With PW91, we obtain for the cementite-type Pd₃P(010) surface (3.7 Å slab) a calculated electronic band gap of 0.00 eV. When bulk Pd3P (Fe3C type, oP16, Pnma) is measured, the band gap is 0 eV (a metal, no gap).

With PBE+D3(BJ), we obtain for a two-dimensional crystal of WMo₂S₆ (No. 8) (thickness of 2 layers) (remark: doubtful) a VBM depth below vacuum of 5.31 eV.